DFT-PBEsol predicts that Mg2ScNbO6 (space group R3) has a Debye temperature (elastic) of 659.8 K.